DFT-PBEsol predicts that Zr3InC (space group C2/m) has a cell volume per atom of 19 Å^3/atom.

MVS gives Au substituting for Al (12-fold site) in Fe5Al8 (space group I-43m) (1 in 16) a mean density of states in a window of roughly ±0.4 eV centred on EF of 0.464 states/eV per atom, a spin polarization P close to the Fermi level of -55.84 % and a maximum spin magnetic moment on a single atom of 2.412 μ_B.